Computed values

r2SCAN+rVV10 run on clean TiN(100) surface after uptake of 2.8 Br atoms/nm², in-plane supercell area: 0.71 nm2 finished: number of broken back bonds per cell = 0.0
r2SCAN + one-dimensional multiphonon theory with HSE06 coupling run on diamond cubic Si [Fd3̄m, cubic], N_Si, net magnetization 0 μB (q = +1), 1 μB (q = 0) (remark: the carrier changes its orbital on the way; from an extrapolated curve; such values missed their lab check badly, and real capture can be far faster) finished: hole capture cross-section σ_p at 300 K via direct multiphonon emission, defect charge q = 0 before capture = 4.6e-17 cm²
PBEsol on r2SCAN+rVV10 geometries run on unsupported 6-cation-layer (001) slab cleaved from ferroelectric o-Hf₀.₅Zr₀.₅O₂ (Pca21), polar axis ∥ c, alternating Hf/Zr planes, 2 HCl added per face per 26 Å², +/− faces from as-cut P (remark: not checked against measurements) finished: energy of the parent bulk crystal relative to the bulk monoclinic (P21/c) phase = 55.8 meV per cation
LAK on r2SCAN geometries run on non-crystalline Ga₂O₃, Ga atom (bonded to 5 O; 3.37 Å from the defect) at an O vacancy holding one H (charge +1; as H on metal; the missing O was bonded to 3 Ga; nearest metals Ga at 1.7 Å, Ga at 2.5 Å, Ga at 2.6 Å, Ga at 3.6 Å and Ga at 3.6 Å) (remark: such values missed their lab check; a learned potential made the glass; includes a lasting rearrangement of the glass) finished: ⁷¹Ga quadrupolar coupling constant C_Q = -11.5 MHz
ωB97M-V/C-PCM//B3LYP-D4 run on aqueous cleavage of the Ge-Si bond of Ge(OSiH3)2(SiH3)-SiH3 (a cluster model of SiGe under its native oxide) by HF, 1 M etchant, 3 more waters treated explicitly, associative channel (remark: this method missed its lab check) finished: Gibbs energy change ΔG for forming the prereaction complex from the separated reactants at 25 °C = 28.0 kJ/mol, Gibbs energy of the addition intermediate at 25 °C measured from the isolated reactants = 62.7 kJ/mol, relative Gibbs energy of TS2 (Ge-Si cleavage and H transfer, 25 °C, separated reactants = 0) = 171.0 kJ/mol, Gibbs free energy change from the separated reactants to the product complex at 25 °C = 1.3 kJ/mol
rev-vdW-DF2 run on reaction CCHCHCHCHO* + O* → CCHCHCHCO* + OH* on the Ni(111) surface (remark: this method missed its lab check) finished: transition-state energy relative to the separately adsorbed reactants = 1.47 eV
r2SCAN+rVV10 run on adsorbate-free Mo(110), reaction F* + SiF3* → SiF4 (ligand's removal by a reducing agent's fragment; following SiF4 → SiF3* + F*; the grafted Si is bonded to three Mo of the surface), 1.12 nm² simulation cell (remark: not checked against measurements) finished: reaction energy to the separated products = 1.46 eV, reaction energy with products still adsorbed = 0.61 eV, energy needed to release the adsorbed product into the gas phase = 0.85 eV
DFT (r2SCAN) run on amorphous In-Ga mixed oxide with a molar In-to-Ga ratio of 1:5, O atom (neighbours Ga at 1.87 Å (which has 5 O), Ga at 1.88 Å (4 O), Ga at 1.96 Å (4 O); 2.87 Å from the defect) at an O vacancy (charge +2; the missing O was bonded to 2 In and 2 Ga; nearest metals Ga at 2.0 Å, In at 2.4 Å, In at 3.0 Å, Ga at 3.1 Å and In at 3.3 Å) (remark: not checked against measurements; a learned potential made the glass; includes a lasting rearrangement of the glass; without the cell's charged background, about 0.2 eV higher per unit of positive charge; with the core hole its sign may differ) finished: initial-state ΔBE(O 1s) vs. the O mean in the defect-free film = 0.26 eV, initial-state O 1s core-level binding energy shift relative to the same atom in the defect-free structure = 0.76 eV
PBE0-D3(BJ) run on gas-phase reaction SiPh(OMe)3 + NH3 → Si(NH2)(OMe)3 + C6H6 finished: modulus of the imaginary harmonic frequency of the transition structure = 1300 cm-1, transition-state N-H bond length (bond being broken) = 1.215 Å, transition-state Si-C bond length (bond being broken) = 2.343 Å, C···H separation in the TS structure for the nascent bond = 1.468 Å, Si···N separation in the TS structure for the nascent bond = 1.848 Å
r2SCAN+rVV10 run on clean tungsten (110) surface, Mo(CO)6 adsorbed on a full inhibitor layer of pyridine (bound by pyridine → C5H4N* + ½ H2; 4.7 per nm²), 1.48 nm² periodic slab model (remark: not checked against measurements) finished: adsorption energy of the intact molecule, negative when bound = -0.44 eV
ωB97X-D3(BJ) run on gaseous ZrCl2(NH2)⁺, singlet, cation of: amidodichlorozirconium finished: Zr–Cl distance (center to ligand) = 2.272 Å, internuclear separation R(Zr–N) = 1.947 Å, bond angle ∠(Cl–Zr–Cl) = 118 °, angle subtended at Zr by Cl and N = 110 °
LAK with a full core hole on r2SCAN geometries run on amorphous In-Ga-Zn oxide (In:Ga:Zn = 4:2:3), O atom (neighbours Ga at 1.84 Å (which has 4 O), Zn at 1.87 Å (4 O), In at 2.09 Å (6 O)), defect-free, quenched sample 2, 1 eV broadening, energy scale calibrated to ZnO's measured peak (remark: such values missed their lab check; a learned potential made the glass) finished: onset energy of the oxygen K-edge NEXAFS spectrum at the 0.25 Mb level = 532.18 eV, centroid energy of the O K-edge absorption spectrum between 528 and 548 eV = 538.58 eV, oxygen K-edge absorption peak energy (1st of 3 peaks) = 534.3 eV, E_peak (O K-edge XAS, 2nd of 3 peaks) = 535.8 eV, O K-edge XANES peak position (peak 3 of 3) = 537.8 eV
PBE0-D3(BJ)//ωB97X-D3(BJ) run on NH₂CH⁺ + H + 2e⁻ channel in electron ionization of gaseous CH₂NH₂, parent molecule: aminomethyl radical (remark: not checked against measurements) finished: 0 K thermochemical threshold energy = 11.29 eV
PBEsol (partly with r2SCAN force constants) + T-matrix and Boltzmann transport run on tetragonal GeO₂, Hf_Ge, defect charge q = 0, n_def = 1 × 10^20 cm^-3, orientation-averaged (remark: the same calculation in r2SCAN missed its lab check) finished: k_L (T = 200 K) = 48.3 W m-1 K-1, k_L (T = 400 K) = 24.7 W m-1 K-1, k_L (T = 600 K) = 16.7 W m-1 K-1
DFT (r2SCAN) run on RhAl [Pm-3m], free-standing 1.83 nm diameter [110] nanowire, 84 atoms per repeat, as Al42Rh42 (remark: not checked against measurements) finished: energy ΔE above the bulk crystalline phase (T = 0 K) = 0.452 eV/atom, effective surface energy γ_eff at 0 K (excess energy per nominal area) = 2.51 J/m²
r2SCAN+rVV10 run on hydroxylated (1̄11) surface of monoclinic ZrO₂, with 4.5 bridging OH groups per nm², reaction O-H* + Ru(tmm)(CO)3 → O-Ru(CO)3(tmm·H)* (Ru(tmm)(CO)3 = tricarbonyl(trimethylenemethane)ruthenium) at a full inhibitor layer of butanethiol (bound by BuSH + OH* → C4H9S* + H2O; 3.0 per nm²), 1.33 nm² periodic slab model finished: length of the reacting H–C bond in the transition-state structure = 1.28 Å, length of the reacting Ru–O bond in the transition-state structure = 3.15 Å, length of the reacting O–H bond in the transition-state structure = 1.59 Å, length of the reacting Ru–C bond in the transition-state structure = 2.35 Å